DFT results

Calculations on KIBr (C2/m) with GGA-PBEsol (remark: doubtful) yield a lattice angle β of the conventional cell of 109.5 degrees.